amorphous 2:1:1 indium-gallium-zinc oxide, O atom (bonded to 3 In and 1 Zn; 3.15 Å from the defect) at an O vacancy holding one H (charge -1; as H on metal; the missing O was bonded to 3 In and 1 Zn; nearest metals In at 2.0 Å, In at 2.1 Å, Zn at 2.3 Å, In at 2.5 Å and Zn at 3.3 Å) by LAK on r2SCAN geometries (remark: such values missed their lab check; a learned potential made the glass; it may ionize in a larger cell; metals trap two of the electrons, and in HSE06 such forms are almost never as stable as charge +1; includes a lasting rearrangement of the glass) -> ¹⁷O quadrupole coupling constant (C_Q) 2.33 MHz
the gas-phase dissociative ionization e⁻ + dmbd → CH3C(CH2)CCH2 + CH3⁺ + 2 e⁻, parent molecule: 2,3-dimethyl-1,3-butadiene by PBE0-D3(BJ)//ωB97X-D3(BJ) -> E_th (thermochemical, 0 K) 13.70 eV
germanium (Ge) in Fd-3m, #227, recoil event initiated on the germanium sublattice, struck atom bonded to 4 Ge, 13.1 eV transferred, single event, 144 atoms per cell, 0 K, initial momentum along [-1 -0.48 0.9], 16° off the direction to a bonded atom, Ge lying 2.4 Å downrange at a lateral offset of 0.7 Å by r2SCAN molecular dynamics -> potential energy relative to the perfect crystal at 668.45 fs 8.45 eV
CH2CHC(ads) on Al3Sc(111) with Al/Sc termination by r2SCAN+rVV10//rev-vdW-DF2 (remark: the same calculation in rev-vdW-DF2 missed its lab check) -> formation energy w.r.t. CH4(g) + H2(g) 3.76 eV
Si-terminated Mo3Si(110) with O at the transition state for inward diffusion, O coverage 1.5 atoms/nm², between the most stable surface site and the most stable subsurface site up to 2.15 Å deep by rev-vdW-DF2 -> height h of O above the top atoms of the bare surface -0.62 Å, distance from the oxygen atom to its nearest molybdenum neighbor 1.98 Å, distance from the oxygen atom to its nearest silicon neighbor 2.21 Å, AIM atomic charge q_O -1.20 e
amorphous Si36N22C28H54 (SiCN:H, [H] = 39 at.%), reaction Si-N + HBr → Si-Br + H-N of one molecule with one Si-N bond, at one 1.77 Å bond picked for a low transition state, with the attacked Si bonded to 1 H, 1 N and 2 C, and the leaving N to 1 H and 2 Si at angles of 114° and 121° to the bond by transition-state theory on r2SCAN+rVV10 (remark: not checked against measurements; the glass is a bond-switching model; the highest of 2 saddles; no tunnelling or back reaction) -> log₁₀ A (pre-exponential factor A in s⁻¹, with zero-point correction, 25 °C) 10.9, log10 of the first-order rate constant in s⁻¹ at 400 °C for a molecule adjacent to the bond 8.4, base-10 logarithm of the per-bond reaction rate in s⁻¹ under equilibrium with the gas phase (p = 1 bar, T = 400 °C) 5.2, log₁₀ A (pre-exponential factor A in s⁻¹, with zero-point correction, 400 °C) 10.7, log10 of the first-order rate constant in s⁻¹ at 900 °C for a molecule adjacent to the bond 9.2, base-10 logarithm of the per-bond reaction rate in s⁻¹ under equilibrium with the gas phase (p = 1 bar, T = 900 °C) 5.1
BH3 adsorbed on Ir(111) precovered with 21.3 B per nm², 1.03 nm² cell by rev-vdW-DF2 (remark: the surface itself rearranges; the search may have missed a lower arrangement of the layer) -> adsorbate net charge from Bader charge analysis -0.52 e, work function change upon adsorption, ΔΦ -0.24 eV, top harmonic vibrational frequency of the adsorbed species 2573 1/cm
N,N'-dimethyl-2,4-pentanediimine (enamine) adsorbed on bare Cu(111), undissociated, 1.14 molecules/nm² by rev-vdW-DF2 -> shortest adsorbate–surface N–Cu distance 2.20 Å
unimolecular gas-phase decomposition of Sr(O2CH)2 to Sr(O2CH) + O2CH by ωB97M-V//ωB97X-D3(BJ) (remark: not checked against measurements) -> ΔE_diss(0 K) 5.73 eV
amorphous Ga-Zn oxide (Ga:Zn = 5:1), O atom (bonded to 3 Ga; 3.12 Å from the defect) at an O vacancy holding two H (charge 0; as two H on metals; the missing O was bonded to 3 Ga; nearest metals Ga at 1.6 Å, Ga at 2.0 Å, Ga at 2.1 Å, Ga at 3.5 Å and Ga at 3.5 Å) by DFT-r2SCAN (remark: not checked against measurements; a learned potential made the glass; with the core hole its sign may differ) -> ΔE_B(O 1s, initial state) with respect to the pristine-film O average 0.24 eV, O 1s binding energy shift in the initial-state approximation, relative to the same atom without the defect -0.25 eV
slab model of the orthorhombic Pca21 ZrO2 (100) surface (free-standing, 6 cation layers), c as the polar axis, uptake of 2 HF per surface in a 26 Å² cell by HSE06 on r2SCAN+rVV10 geometries (remark: not checked against measurements; sensitive to the arrangement of H; the k-mesh can miss a band edge) -> E_vac − E_CBM(bulk) averaged over both faces 2.91 eV
monoclinic hafnium dioxide, Cu_Hf defect, M_tot = 2 μ_B at q = -1, M_tot = 1 μ_B at q = -2, metastable state at q = -2 by DD-r2SCAN (remark: the spin is unsure; such values missed their lab check) -> reorganisation energy λ for q = -1, starting at the q = -2 equilibrium geometry 0.97 eV, Huang–Rhys factor in charge state -1, starting from the geometry of charge state -2 21, effective mode energy in charge state -1, one-dimensional -1/-2 configuration coordinate 38 meV, reorganisation energy λ for q = -2, starting at the q = -1 equilibrium geometry 1.04 eV, Huang–Rhys factor in charge state -2, starting from the geometry of charge state -1 24, effective mode energy in charge state -2, one-dimensional -1/-2 configuration coordinate 37 meV
the reaction WO(OH)Cl2* → WOCl2* + OH* on Si-terminated tetragonal WSi2(112) by RPBE//rev-vdW-DF2 (remark: the surface itself rearranges) -> activation barrier relative to the adsorbed reactant 0.05 eV
carborundum (SiC) in P63mc, #186, carbon occupying the silicon site at a fault with the (4,1) stacking sequence on the (0001) plane, 4H polytype, Zhdanov symbol read towards the Si-terminated face, charge state q = 0 by r2SCAN (VASP) (remark: not checked against measurements) -> segregation energy at the site closest to the fault plane (relative to the bulk cubic site, negative if bound) 0.015 eV, energy of segregation from the cubic site of the bulk crystal to the preferred site close to the fault (negative when bound) -0.011 eV
gaseous AlH(AsH3), name: (arsine)hydridoaluminium by ωB97X-D3(BJ) (remark: the neutral has a lower form) -> Al partial atomic charge (Hirshfeld) 0.05 e, Hirshfeld charge of the lone H atom attached to the central Al atom -0.21 e, Hirshfeld charge on the arsine ligand 0.16 e
amorphous 2:2:1 indium-gallium-zinc oxide, In atom (bonded to 6 O at 2.08 to 2.47 Å), undefected host, quenched structure no. 1 by DFT-r2SCAN (remark: such values missed their lab check, which had only other elements; a learned potential made the glass) -> ¹¹⁵In C_Q -179 MHz, quadrupolar asymmetry parameter η_Q 0.72
Rh in Fm-3m, Al-Al pair (Al on Rh's site), 108-site supercell, 3.80 Å apart, on lattice sites 3.81 Å apart, sharing 4 host neighbours by DFT-r2SCAN (remark: this method missed its lab check on indium's pairs in Cu and Ag) -> binding energy of the complex (positive if association is favoured) -0.104 eV
Si(110)–SiO2 interface, Si atom (bonded to 5 O at 1.65 to 1.83 Å; 1.8 Å from the defect's centre; 4.7 Å into the amorphous SiO2 from the interface) at an O dangling bond (backed by one Si) (charge -1; 5.8 Å into the amorphous SiO2 from the interface) in a stack by r2SCAN ΔSCF on HSE06 geometries (remark: atoms' shifts narrowly missed their lab check; one small model of the interface; atoms move off their sites; the frozen core made Si's shifts 12% too large in test molecules; includes this model's interface dipole) -> Si 2p XPS chemical shift from the mean binding energy inside the defect-free silicon 3.00 eV
bixbyite indium sesquioxide in Ia-3, #206, H_i-V_In pair, charge -1, spin 1/2, on the In site with 6 O at a mean 2.19 Å, about C1 symmetry, nucleus: H with 1 O at 0.98 Å, part of the defect, 3.6 Å from the atom with the most spin by DD-PBE0 on HSE06 geometries (remark: this charge is never the stable one) -> A_iso(¹H) 0.03 MHz, ¹H dipolar hyperfine coupling T (A∥ = a_iso + 2T) 1.64 MHz, Voronoi atomic spin population ρ -0.001 electrons
wurtzite AlN alloyed with B and Y at 16.7% and 16.7% of the cation sites, respectively, no applied stress, one SQS realization with cell contents Al32B8Y8N48 by DFT-r2SCAN -> c-axis longitudinal speed of sound under open-circuit conditions 9.16 km/s
α-cristobalite SiO2(101) with 4.9 single Si-OH groups per nm², etch step (*NH)(*O)2SiF + HF(g) + HF(g) → (*O)2SiF2···*NH2 + HF(g) (HF adding across the Si-N back bond, with a second HF as the proton's relay; NH in place of one of the site's O neighbours), surface area of 1.63 nm² per cell by RPBE//r2SCAN+rVV10 (remark: r2SCAN+rVV10 missed its lab check on barriers) -> intrinsic activation energy (relative to the adsorbed reactant) 0.64 eV, transition-state energy relative to the separated reactants 0.06 eV, barrier for the reverse step, starting from the adsorbed products 0.28 eV
solid Y(diglyme)(hfac)3, molecular crystal, space group Pna21, 4 formula units per primitive cell, hypothetical packing copied from the Tb analogue by rev-vdW-DF2 -> mean bond length ⟨d(Y–O)⟩ 2.411 Å, minimum intermolecular F–F distance 2.71 Å, shortest non-bonded F...H distance between molecules 2.49 Å, minimum intermolecular C–C distance 3.43 Å
Si at the coincidence interface of Ru(0001) with N-terminated wurtzite AlN(000-1), one solute atom per 0.76 nm², matched at 4:3 surface cells, rotated by 30°, AlN strained by 0.5% and 0.5% by DFT-r2SCAN (remark: not checked against measurements; an idealized interface, with no sites tried inside the AlN) -> ΔE_seg for the most stable segregation site, bulk Ru substitutional reference (negative = attractive) -0.83 eV
β-Si3N4 in P63/m, vacancy of N, charge 0, spin 1/2, on the N site with 3 Si at a mean 1.73 Å, about Cs symmetry by r2SCAN on HSE06 geometries -> net spin magnetization summed over all N sites 0.30 electrons, net spin magnetization summed over all Si sites 0.70 electrons